monoclinic gallium(III) oxide, complex formed by a vacant Ga site and the H interstitial, lowest-energy structure taken separately for each charge / HSE06 (remark: not checked against measurements) / lowest eigenvalue of the elastic dipole tensor in charge state -2, with the Fermi level at the VBM (positive for lattice expansion): -14.4 eV / intermediate principal value of the force dipole tensor (elastic dipole, positive for dilation of the crystal) in the -2 charge state, EF at the valence band top: 3.9 eV / largest elastic dipole eigenvalue at charge -2, Fermi energy at the valence-band maximum (positive if the lattice expands): 9.5 eV
interfacial Mn in the Cu(111)/Si₃N₄(0001) coincidence interface (beta polymorph of Si₃N₄), 0.50 nm² of interface per solute atom, surface cell ratio 9:1, relative rotation 0°, residual Si₃N₄ strain -0.3% / -0.3% / PBEsol (remark: the same calculation in r2SCAN missed its lab check; an idealized interface, with no sites tried inside the Si3N4; the conductor would break within itself first; the fracture surfaces are metastable) / Rice-Wang embrittlement energy per solute atom, signed negative for embrittlers and positive for cohesion enhancers, solute ending up on the Cu fracture surface: 0.50 eV